Simulation summary

diiron silicide (Fe2Si) (space group P-3m1, trigonal), (10-10) slab, 13.6 Å film; LDA (remark: doubtful: it includes the strain energy of another functional's geometry); surface formation energy: 3.06 J m-2